Computed values

| crystal | space group | system | functional | result |
|---|---|---|---|---|
| Li2GaVO4 | C2/m | - | DFT-PBEsol | cell volume per atom 8.8 A^3/atom |
| C1 Hf1 N1 W1 | R3m | pressurized to 5 GPa | MACE-MPA-0 (machine-learned potential) | cell volume per atom 10.9 A^3/atom |
| cuprite cuprous oxide | - | +4.5% biaxial strain parallel to (001), zero out-of-plane strain | DFT-PBE | lowest optical-branch frequency at the BZ center (negative for an imaginary mode) 66.83 cm-1 |
| SnGeO4 | Cmmm | -2% biaxial strain in the (001) plane | CHGNet 0.3.0 (machine-learned potential) | cell volume per atom 10.9 A^3/atom |